When Co4Al3Si in R3 is calculated with N12 (remark: doubtful: it includes the strain energy of another functional's geometry), the energy relative to the composition-weighted average of CoSi and CoAl in their P213 forms is -23.77 meV atom⁻¹.